Simulation summary

transition-state theory on ωB97M-V//r2SCAN+rVV10 gives the reaction [C6H5S]* + HfCp(NMe2)3 → NMe2* + [C6H5S]Hf(C5H5)(NMe2)2 (HfCp(NMe2)3 = (cyclopentadienyl)tris(dimethylamido)hafnium) at a full inhibitor layer of benzenethiol (bound by PhSH + OH* → C6H5S* + H2O; 4.2 per nm²), less one molecule per cell, on amorphous HfO2 with 6.7 OH per nm² (1.19 nm² cell, gas at 10 Pa) (remark: not checked against measurements; from a constrained structure, not a true saddle; one patch of a glass that a learned potential made; with estimated vibrations) a log10 of the rate constant of the reaction from the adsorbed state in s⁻¹ (250 °C) of -6.4.
DFT (PBEsol) predicts that wurtzite GaN co-doped with Zn (16.7% of cation sites) and Ge (16.7% of cation sites) (unstressed, disorder represented by a single Ga32Zn8Ge8N48 quasirandom cell) (remark: the same calculation in HSE06 missed its lab check) has a calculated band gap (counting any defect levels) of 0.80 eV.
scalar-relativistic ωB97M-V predicts that the P–Au pair (neutral atoms, isolated) (state: lowest found, energy reference: free atoms) (remark: not checked against measurements) has an interaction energy (0.6 Å apart) of 935.9 eV, an interaction energy (0.7 Å apart) of 557.1 eV, an interaction energy (0.8 Å apart) of 343.4 eV, an interaction energy (0.9 Å apart) of 211.6 eV, an interaction energy (1 Å apart) of 130.5 eV and an interaction energy (1.1 Å apart) of 80.63 eV.
B3LYP-D4/C-PCM gives the first transition state in the aqueous cleavage of the Si-N bond of Si(NH2)2(OH)-NHSiH3 (a cluster model of silicon nitride) by OH⁻ (3 further explicit waters, etchant at 1 mol/L, associative path; at this point: Si-O forms) a Si-N distance (bond to the leaving group) of 1.757 Å, a magnitude of the imaginary frequency of 154 cm-1, a Si-O distance (forming bond) of 2.429 Å and an angle between the forming bond and the bond to the leaving group of 175 degrees.